DFT results

transition-state theory on CCSD(T)//PBE0-D3(BJ) run on gas-phase reaction AsEt3 → AsHEt2 + C2H4 (remark: not checked against measurements) finished: log10[k∞(200 °C)/s⁻¹] = -16.2, log10[k∞(300 °C)/s⁻¹] = -10.9, log10[k∞(400 °C)/s⁻¹] = -7.2
optB88-vdW//rev-vdW-DF2 run on CH3 on CH-precovered Rh(111) (4.0 CH/nm²), supercell area of 1.01 nm² (remark: the same calculation in rev-vdW-DF2 missed its lab check on clean surfaces) finished: Ead (negative = bound) = -2.04 eV, ΔE_ads relative to the clean surface (positive = weaker adsorption) = -0.05 eV
ωB97X-D3(BJ) run on gas-phase reaction HfI4 + Si(NH2)3 → HfI3 + SiI(NH2)3, second reactant: a molecular model of a K centre, which is a threefold Si with an unpaired electron; surface modeled: silicon nitride (remark: the pair has a much lower bound form, so the molecule may stay on the site instead) finished: reaction entropy change ΔS at 298 K and a pressure of 1 bar = 11.9 J/(mol K), reaction zero-point energy change ΔE_ZPE = 5.0 kJ mol⁻¹
B2GP-PLYP-D3(BJ)//ωB97X-D3(BJ) run on gas-phase TaF(OH) fragmenting into Ta(OH) and atomic fluorine (remark: not checked against measurements; a ground state's spin is unsure; spin-contaminated) finished: bond dissociation energy D_0 = 6.75 eV
r²SCAN with a full core hole run on amorphous oxide with a metal composition of In:Ga:Zn = 5:1:3, random O atom, without defects (remark: such values missed their lab check; a learned potential made the glass) finished: onset energy E_onset of the O K absorption edge at 0.25 Mb (average of 32 site values, 1 eV broadening, calibrated against the measured ZnO peak) = 531.75 eV, minimum O K-edge absorption onset over 32 sites (cross-section threshold 0.25 Mb, 1 eV broadening, calibrated to the measured ZnO peak) = 530.94 eV, maximum O K-edge absorption onset over 32 sites (cross-section threshold 0.25 Mb, 1 eV broadening, calibrated to the measured ZnO peak) = 533.12 eV, site-to-site variation in the oxygen K-edge onset (1σ, 32 sites) = 0.46 eV, mean O K-edge absorption threshold energy over the 3 sites coordinated to 2 In and 1 Ga (defined at 0.25 Mb, 1 eV broadening, energy axis calibrated on the measured ZnO peak) = 531.98 eV, site-averaged O K-edge XANES onset energy (3 sites with 2 In, 1 Ga, and 1 Zn nearest neighbors, 0.25 Mb cross-section criterion, 1 eV broadening, energy scale aligned with the measured ZnO peak) = 532.21 eV
HSE06 on r²SCAN geometries run on amorphous In-Ga-Zn oxide (In:Ga:Zn = 3:1:1), O atom (bonded to 2 In and 1 Ga; to 3 In and 1 Ga without the defect; 3.34 Å from the defect) at an O vacancy (charge +2; the missing O was bonded to 2 In and 1 Ga; nearest metals Ga at 1.9 Å, In at 2.2 Å, In at 2.2 Å, In at 3.4 Å and In at 3.8 Å) (remark: such values missed their lab check; a learned potential made the glass; includes a lasting rearrangement of the glass) finished: ¹⁷O quadrupole coupling constant (C_Q) = -2.56 MHz
r²SCAN on r²SCAN+rVV10 geometries run on a free-standing (111) film of 5 cation layers cut from monoclinic (P21/c) Hf0.5Zr0.5O2, Hf and Zr in alternate planes, with 4 H2O taken up on each face per 49 Å² cell (remark: not checked against measurements; sensitive to the arrangement of H) finished: size of the vacuum-level shift from one face to the other = 0.12 eV
DFT-HSE06 run on hydrogen interstitial close to the amorphous Al2O3/amorphous In3GaZn2O8 interface, 3.3 Å deep in the amorphous In3GaZn2O8 measured from interface #2, number of bonds: 1 to O for charge +1 e, 1 to In and 1 to Zn for charge -1 e (remark: one site in one model; shallow levels aren't counted) finished: stable charge q between the valence and conduction band edges of a-In3GaZn2O8 = 1 e